First-principles data

Task: estimate the DFT (PBEsol) result for scheelite-type SrWO4 (pressure: 5 GPa) (remark: doubtful).
Answer: conduction-band effective mass 3.26 m₀

Task: estimate the DFT (PBEsol) result for alpha-Li3N (+1% biaxial strain in (0001), no Poisson relaxation).
Answer: conduction-band effective mass 0.31 m₀

Task: estimate the DFT (PBE) result for HfSiO4 in P2/c (at 8 GPa).
Answer: conduction-band effective mass 1.49 m₀

Task: estimate the DFT (PBE) result for ordered CdS0.25Te0.75 in #115.
Answer: conduction-band effective mass 0.06 m₀

Q: What does DFT (PBE) give for ordered In0.5Ga0.5S in #164?
A: The conduction-band effective mass is 0.17 m₀.

Q: What does DFT (PBE) give for ordered Mg0.5Hg0.25Zn0.25Te in #160?
A: The conduction-band effective mass is 0.07 m₀.

Task: estimate the PBEsol+D3 result for ordered Na0.5Li0.5PSe2 in #8 (remark: doubtful: the gap is so narrow that the bands may be inverted).
Answer: conduction-band effective mass 0.08 m₀

Q: What does LDA (VWN) give for CdI2 in #137?
A: The conduction-band effective mass is 0.22 m₀.

Q: What does DFT (PBE) give for BaPbTi2O6 in #6?
A: The conduction-band effective mass is 0.84 m₀.

Task: estimate the r2SCAN meta-GGA result for ordered Mg0.25Cd0.75S0.5Se0.5 in #38.
Answer: conduction-band effective mass 0.16 m₀

Task: estimate the PW91+U result for a sheet of Cu2WS4 (+4% uniaxial strain in its plane, at right angles to a shortest lattice vector, other dimensions held) (remark: doubtful).
Answer: conduction-band effective mass 1.23 m₀

Task: estimate the r2SCAN+D3(BJ) result for Mo4Se3S5 in Cm (remark: doubtful).
Answer: conduction-band effective mass 0.67 m₀

Task: estimate the DFT (PBEsol) result for HfWO5 in Pmn21.
Answer: conduction-band effective mass 0.67 m₀

Q: What does vdW-DF give for Cu4ClI3 in Cm (at 0.5 GPa)?
A: The conduction-band effective mass is 0.22 m₀.

Task: estimate the vdW-DF2 result for HfZr2SiO8 in #6.
Answer: conduction-band effective mass 0.77 m₀

Q: What does GFN1-xTB (tight binding) give for MoSeS in #187 (-0.75% isotropic strain within the (0001) plane) (remark: doubtful: it relaxed to a cell whose proportions differ from the given one's by over 8%)?
A: The conduction-band effective mass is 1.49 m₀.

Q: What does DFT (PBE) give for HfO2 in Pnma (on the lattice of TiO2)?
A: The conduction-band effective mass is 0.56 m₀.

Q: What does rev-vdW-DF2 give for ordered MgSn0.5Ge0.5O2 in #8?
A: The conduction-band effective mass is 0.51 m₀.

Task: estimate the DFT (PBEsol) result for MgSc2Se4 spinel.
Answer: conduction-band effective mass 0.43 m₀

Task: estimate the WC result for CSi2O6 in #5.
Answer: conduction-band effective mass 0.77 m₀

Q: What does DFT (PBE) give for ordered Hf0.25Zr0.25Ti0.5O2 in #6?
A: The conduction-band effective mass is 1.42 m₀.

Task: estimate the SCAN result for B5P2As2Sb in Imm2.
Answer: conduction-band effective mass 0.34 m₀

Q: What does DFT (PBE) give for ordered Ga0.75Al0.25P in #38 (-2% isotropic strain within the (001) plane)?
A: The conduction-band effective mass is 0.40 m₀.

Task: estimate the DFT (PBE) result for ordered Sn0.25Si0.75O2 in #5.
Answer: conduction-band effective mass 0.83 m₀

Q: What does PBE+D3(BJ) give for ZrSSe in P3m1?
A: The conduction-band effective mass is 0.51 m₀.

Q: What does r2SCAN+D3(BJ) give for SnSSe in Cm (-1% biaxial strain in the (001) plane) (remark: doubtful: the k-points may have missed a band edge, or a crossing of bands)?
A: The conduction-band effective mass is 0.37 m₀.

Task: estimate the optB86b-vdW result for Hf3S4Se2 in P-3m1 (P-3m1 order with 33% unlike pairs).
Answer: conduction-band effective mass 0.55 m₀

Task: estimate the DFT (PBEsol) result for ordered In0.2Ga0.4Al0.4N in #160 (-1.6% isotropic strain within the (11-20) plane).
Answer: conduction-band effective mass 0.20 m₀

Q: What does RPBE give for ordered SrHf0.5Ti0.5O3 in #123 (pressure: 2.5 GPa) (remark: doubtful)?
A: The conduction-band effective mass is 0.66 m₀.

Q: What does AM05 give for M'-LuTaO4 in P2/c (+1.5% uniaxial strain along [010]) (remark: doubtful)?
A: The conduction-band effective mass is 1.94 m₀.

Q: What does DFT-LDA give for Cs2PbSnI6 in Pmc21 (+1.5% biaxial strain in the (001) plane)?
A: The conduction-band effective mass is 0.48 m₀.

Q: What does DFT (PBEsol) give for BaAlBO3F2 in #190 (-1.5% axial strain in the [0001] direction)?
A: The conduction-band effective mass is 0.45 m₀.